{"formula": "monoclinic Li₃PaSe₄", "sg": "P2/c", "xc": "DFT-r2SCAN", "splitting of the top two valence bands [eV]": 0.00}
{"formula": "monoclinic NaLiGe₂Br₆", "sg": "C2/c", "xc": "r2SCAN+rVV10", "splitting of the top two valence bands [eV]": 0.00}
{"formula": "Cs2La2ZrSe6", "sg": "C2/m", "xc": "r2SCAN+rVV10", "splitting of the top two valence bands [eV]": 0.00}
{"formula": "orthorhombic SrAl₂Te₂Se₂", "sg": "Cccm", "xc": "r2SCAN+rVV10", "splitting of the top two valence bands [eV]": 0.00}
{"formula": "tetragonal LiTl₂SbS₄", "sg": "I4̄", "xc": "r2SCAN+rVV10", "splitting of the top two valence bands [eV]": 0.43}
{"formula": "K2MgH4", "sg": "I4/mmm", "xc": "DFT-r2SCAN", "splitting of the top two valence bands [eV]": 0.19}
{"formula": "trigonal YRhTeO₆", "sg": "P3̄1c", "xc": "DFT-r2SCAN", "splitting of the top two valence bands [eV]": 0.00}
{"formula": "monoclinic C₃H₅N₅O₃Zn", "sg": "Cc", "xc": "r2SCAN+rVV10", "splitting of the top two valence bands [eV]": 0.00}
{"formula": "monoclinic CsTl₂In₃Br₆", "sg": "C2/m", "xc": "r2SCAN+rVV10", "splitting of the top two valence bands [eV]": 0.35}
{"formula": "monoclinic K₂GeSi₆O₁₅", "sg": "Cc", "xc": "DFT-r2SCAN", "splitting of the top two valence bands [eV]": 0.00}
{"formula": "triclinic C₁₃H₁₄N₂", "sg": "P1̄", "xc": "r2SCAN+rVV10", "splitting of the top two valence bands [eV]": 0.08}
{"formula": "triclinic C₅H₈N₂O₅", "sg": "P1̄", "xc": "r2SCAN+rVV10", "splitting of the top two valence bands [eV]": 0.17}
{"formula": "cubic SrCaSn", "sg": "F4̄3m", "xc": "DFT-r2SCAN", "splitting of the top two valence bands [eV]": 0.00}
{"formula": "monoclinic KNaZnH₄", "sg": "P2₁/m", "xc": "DFT-r2SCAN", "splitting of the top two valence bands [eV]": 0.00}
{"formula": "trigonal CsTl(SO₄)₂", "sg": "P3̄", "xc": "DFT-r2SCAN", "splitting of the top two valence bands [eV]": 0.00}
{"formula": "orthorhombic Y₃BO₆ (yttrium oxyborate)", "sg": "Cmc2₁", "xc": "DFT-r2SCAN", "splitting of the top two valence bands [eV]": 0.11}
{"formula": "MgAs2", "sg": "I4122", "xc": "DFT-r2SCAN", "splitting of the top two valence bands [eV]": 0.60}
{"formula": "In3SeCl7", "sg": "P3m1", "xc": "r2SCAN+rVV10", "splitting of the top two valence bands [eV]": 0.00}
{"formula": "triclinic CH₅SeSBr₃", "sg": "P1", "xc": "r2SCAN+rVV10", "splitting of the top two valence bands [eV]": 0.13}
{"formula": "monoclinic NbS₄", "sg": "C2/c", "xc": "r2SCAN+rVV10", "splitting of the top two valence bands [eV]": 0.77}
{"formula": "LiZrRuSb", "sg": "F-43m", "xc": "DFT-r2SCAN", "splitting of the top two valence bands [eV]": 0.00}
{"formula": "ZnInGaTeS3", "sg": "P1", "xc": "r2SCAN+rVV10", "splitting of the top two valence bands [eV]": 0.18}
{"formula": "monoclinic C₂H₄N₅NaO₆", "sg": "C2/c", "xc": "r2SCAN+rVV10", "splitting of the top two valence bands [eV]": 0.00}
{"formula": "tetragonal Hf₂ZrGeO₈", "sg": "I4̄2m", "xc": "DFT-r2SCAN", "splitting of the top two valence bands [eV]": 0.00}